the reaction C2H4* → 2 CH2* on Al/Cu-terminated θ-CuAl2(101)
functional: rev-vdW-DF2
remark: the saddle has no imaginary mode on a rigid slab
TS bond distance of the cleaving C–C bond: 2.29 angstrom
net adsorbate charge at the transition state from Bader analysis: -1.45 e
ZPE(TS) − ZPE(reactant state): -0.06 eV